Lu3CoC4 (Immm), neutral C vacancy, C-rich | DFT-r2SCAN | E_form 1.5 eV
Nd3NSe3 (#62) | the study of doping limits (r2SCAN, against HSE06's band edges) | n-type doping limit below the CBM -1.02 eV | p-type doping limit above the VBM 0.92 eV | doping limit (lesser of n-type and p-type) -1.02 eV